- La₂Mn₂C₃ (space group C2/m, no. 12): r2SCAN states at the Fermi level 0.44 per eV per atom
- CoPt₆Ga (space group P4/mmm, no. 123): r2SCAN states at the Fermi level 0.76 per eV per atom
- MgAg₁₄Al (space group Amm2, no. 38): r2SCAN states at the Fermi level 0.33 per eV per atom
- MnCoGa2 (space group P4/mmm): r2SCAN states at the Fermi level 0.40 per eV per atom
- Zr3PSe3 (space group P21/m): r2SCAN states at the Fermi level 0.36 per eV per atom
- Pd₆CuZn (space group P4/mmm, no. 123): r2SCAN states at the Fermi level 1.07 per eV per atom
- Ca₆PtAs₂ (space group P-62m, no. 189): r2SCAN+rVV10 states at the Fermi level 0.43 per eV per atom
- Hf₄AlAsN₂ (space group P-6m2, no. 187): r2SCAN states at the Fermi level 0.30 per eV per atom
- SrCaInN (space group Cmcm): r2SCAN states at the Fermi level 0.28 per eV per atom
- CuAg14In (space group Amm2): r2SCAN states at the Fermi level 0.26 per eV per atom
- Ta₃P (space group P4₂/n, no. 86): r2SCAN states at the Fermi level 0.50 per eV per atom
- Y₃Rh₈Pt (space group R-3m, no. 166): r2SCAN states at the Fermi level 0.74 per eV per atom
- Ta₃Mo₂Ir (space group P4/mmm, no. 123): r2SCAN states at the Fermi level 0.67 per eV per atom
- Ti₆GaAl₅ (space group P2/m, no. 10): r2SCAN states at the Fermi level 0.58 per eV per atom
- YMg₂Zn₂ (space group I4/mmm, no. 139): r2SCAN states at the Fermi level 0.54 per eV per atom
- Ti₃Nb₃Si₄ (space group Amm2, no. 38): r2SCAN states at the Fermi level 0.31 per eV per atom
- Ni₆GaSi (space group P4/mmm, no. 123): r2SCAN states at the Fermi level 0.63 per eV per atom
- Eu2ZnAl7 (space group P4mm): r2SCAN states at the Fermi level 0.25 per eV per atom
- Ir2Zn (space group P-3m1): r2SCAN states at the Fermi level 0.67 per eV per atom
- Y₃Mg₂Zn₂ (space group C2/m, no. 12): r2SCAN states at the Fermi level 0.81 per eV per atom
- ScAuSi (space group P2₁/m, no. 11): r2SCAN states at the Fermi level 0.14 per eV per atom
- Sr₂NiGe₂ (space group C2/m, no. 12): r2SCAN states at the Fermi level 0.60 per eV per atom
- Sr4AgAu2 (space group Cm): r2SCAN states at the Fermi level 0.65 per eV per atom
- Y₁₂Cu₆Al (space group Im-3, no. 204): r2SCAN states at the Fermi level 0.49 per eV per atom